Simulation summary

| compound | symmetry | case | theory | remark | result |
|---|---|---|---|---|---|
| YBS3 | C2/m | +1.5% biaxial strain in the (001) plane | vdW-DF2 | - | energy relative to the unstrained structure 3.449 meV atom⁻¹; direction-averaged in-plane stress σ_ip (positive for tension) 1.842 GPa |
| tetragonal MgCdTe₂ | P-4m2, tetragonal | (001) biaxial strain, ε = -1.2% | DFT-r2SCAN | - | energy relative to the unstrained structure 1.328 meV atom⁻¹; direction-averaged in-plane stress σ_ip (positive for tension) -0.488 GPa |
| trigonal K₄SeSO₆ | P3m1, trigonal | (0001) biaxial strain, ε = -1% | DFT (LDA) | - | energy relative to the unstrained structure 0.816 meV atom⁻¹; direction-averaged in-plane stress σ_ip (positive for tension) -0.770 GPa |
| rhombohedral Na₃WO₃F₃ | R3, rhombohedral | +1.2% axial strain in the [0001] direction | AM05 | - | energy relative to the unstrained structure 0.297 meV atom⁻¹; uniaxial stress σ (positive in tension) 0.581 GPa |
| beta-copper tetraiodomercurate | - | +3% axial strain in the [001] direction | GFN1-xTB (tight binding) | - | energy relative to the unstrained structure 2.022 meV atom⁻¹; uniaxial stress σ (positive in tension) 0.659 GPa |
| rhombohedral SrCaO₂ | R-3m, rhombohedral | (11-20) biaxial strain, ε = -4.5% | DFT-r2SCAN | - | energy relative to the unstrained structure 46.68 meV atom⁻¹; direction-averaged in-plane stress σ_ip (positive for tension) -11.09 GPa |
| Co2Ni3Ag | P4/mmm | +0.75% biaxial strain in the (001) plane | SevenNet-0 (machine-learned potential) | - | energy relative to the unstrained structure 0.657 meV atom⁻¹; direction-averaged in-plane stress σ_ip (positive for tension) 1.130 GPa |
| hexagonal aluminium antimonide | P6₃/mmc, hexagonal | under biaxial strain of +2% in the (0001) plane, other dimensions fixed | HSEsol | doubtful | energy relative to the unstrained structure 9.151 meV atom⁻¹ |
| orthorhombic Rb₂TlI₃ | Immm, orthorhombic | under biaxial strain of +1.5% in the (001) plane, other dimensions fixed | DFT (LDA) | - | energy relative to the unstrained structure 2.225 meV atom⁻¹; direction-averaged in-plane stress σ_ip (positive for tension) 0.533 GPa |
| MnAlSn | Pnma | -1.6% biaxial strain in the (001) plane | DFT-r2SCAN | - | energy relative to the unstrained structure 4.518 meV atom⁻¹; direction-averaged in-plane stress σ_ip (positive for tension) -3.021 GPa |
| tetragonal KAlSiO₄ | I-4, tetragonal | (110) biaxial strain, ε = +1.2% | DFT-PBEsol | - | energy relative to the unstrained structure 1.402 meV atom⁻¹; direction-averaged in-plane stress σ_ip (positive for tension) 1.212 GPa |
| tetragonal GeSi₂ | I-4m2, tetragonal | -1.2% axial strain in the [001] direction | GFN1-xTB (tight binding) | - | energy relative to the unstrained structure 0.812 meV atom⁻¹; uniaxial stress σ (positive in tension) -0.940 GPa |
| monoclinic Sn₃Pb₃S₂Se₄ | C2, monoclinic | under biaxial strain of +1% in the (010) plane, other dimensions fixed | DFT-PBEsol | - | energy relative to the unstrained structure 2.115 meV atom⁻¹; direction-averaged in-plane stress σ_ip (positive for tension) 1.251 GPa |
| hexagonal SiGe | P6₃mc, hexagonal | (10-10) biaxial strain, ε = +1% | Tersoff (force field) | - | energy relative to the unstrained structure 2.442 meV atom⁻¹; direction-averaged in-plane stress σ_ip (positive for tension) 1.814 GPa |
| CsClF6 | R-3 | +1.6% biaxial strain in the (0001) plane | optB88-vdW | - | energy relative to the unstrained structure 0.380 meV atom⁻¹; direction-averaged in-plane stress σ_ip (positive for tension) 0.700 GPa |
| tetragonal aluminum orthoniobate | I-4m2, tetragonal | under biaxial strain of +2% in the (001) plane, other dimensions fixed | DFT-PBEsol | - | energy relative to the unstrained structure 12.26 meV atom⁻¹; direction-averaged in-plane stress σ_ip (positive for tension) 8.618 GPa |
| Hg4ZnS5 | I-4m2 | +1% uniaxial strain along [100], other dimensions held | Stillinger-Weber (force field) | - | energy relative to the unstrained structure 0.842 meV atom⁻¹; uniaxial stress σ (positive in tension) 1.105 GPa |
| rhombohedral barium hexafluoronickelate(IV) | R-3m, rhombohedral | +2% axial strain in the [1-100] direction | vdW-DF3-opt2 | - | energy relative to the unstrained structure 1.129 meV atom⁻¹; uniaxial stress σ (positive in tension) 1.250 GPa |
| tetragonal AgCu₅ | P4/mmm, tetragonal | +0.75% axial strain in the [110] direction | PET-OMAD-S (machine-learned potential) | - | energy relative to the unstrained structure 0.222 meV atom⁻¹; uniaxial stress σ (positive in tension) 0.780 GPa |
| cubic Ga₃AlN₄ | P-43m, cubic | +0.8% axial strain in the [001] direction | MACE-MPA-0 (machine-learned potential) | - | energy relative to the unstrained structure 0.329 meV atom⁻¹; uniaxial stress σ (positive in tension) 1.177 GPa |
| orthorhombic NbVO₅ | Ama2, orthorhombic | (001) biaxial strain, ε = +2.4% | DFT-PBEsol | - | energy relative to the unstrained structure 3.831 meV atom⁻¹; direction-averaged in-plane stress σ_ip (positive for tension) 1.307 GPa |
| rhombohedral Mg₂Pb₃S₅ | R-3m, rhombohedral | +2% axial strain in the [1-100] direction | DFT-PBEsol | - | energy relative to the unstrained structure 1.887 meV atom⁻¹; uniaxial stress σ (positive in tension) 1.350 GPa |
| B2 CoGa | Pm-3m | -1% uniaxial strain along [001] | DFT-PBEsol | - | energy relative to the unstrained structure 0.511 meV atom⁻¹; uniaxial stress σ (positive in tension) -1.310 GPa |
| monoclinic In₄Sb₃P | Cm, monoclinic | -1% axial strain in the [001] direction | DFT-HSE06 | - | energy relative to the unstrained structure 0.865 meV atom⁻¹; uniaxial stress σ (positive in tension) -0.801 GPa |
| 3R-copper indium oxide | - | +1.2% [0001]/[1-100] shear strain | SOGGA | - | energy relative to the unstrained structure 0.107 meV atom⁻¹; σ_shear 0.194 GPa |
| N | C2/c | +2% uniaxial strain along [001] | PET-OMAD-S+D3(BJ) (machine-learned potential) | - | energy relative to the unstrained structure 0.204 meV atom⁻¹; uniaxial stress σ (positive in tension) 0.089 GPa |
| Al3N2P | Imm2 | -1.6% biaxial strain in the (001) plane | DFT (LDA) | - | energy relative to the unstrained structure 3.994 meV atom⁻¹; direction-averaged in-plane stress σ_ip (positive for tension) -3.082 GPa |
| trigonal Ga₄P₂AsSb | P3m1, trigonal | -2% axial strain in the [1-100] direction | DFT-r2SCAN | - | energy relative to the unstrained structure 3.289 meV atom⁻¹; uniaxial stress σ (positive in tension) -2.404 GPa |
| tetragonal zinc monoxide | I4cm, tetragonal | (110) biaxial strain, ε = -1.5% | DFT-PBEsol | - | energy relative to the unstrained structure 5.062 meV atom⁻¹; direction-averaged in-plane stress σ_ip (positive for tension) -3.446 GPa |
| zinc-blende cadmium(II) telluride | - | (111) biaxial strain, ε = -1% | vdW-DF2 | - | energy relative to the unstrained structure 1.549 meV atom⁻¹; direction-averaged in-plane stress σ_ip (positive for tension) -0.552 GPa |
| Ga3TeSe2 | Cm | +0.5% biaxial strain in the (001) plane | rVV10 | - | energy relative to the unstrained structure 0.267 meV atom⁻¹; direction-averaged in-plane stress σ_ip (positive for tension) 0.305 GPa |
| monoclinic InGaSTe | Pm, monoclinic | under biaxial strain of +2% in the (001) plane, other dimensions fixed | DFT-PBEsol | - | energy relative to the unstrained structure 3.458 meV atom⁻¹; direction-averaged in-plane stress σ_ip (positive for tension) 1.020 GPa |